Compound, Symmetry, System, Theory, Theoretical smallest direct gap [eV]
SrMgH₄, Cmc2₁, "(010) facet, film thickness 6.6 Å", r2SCAN, 3.951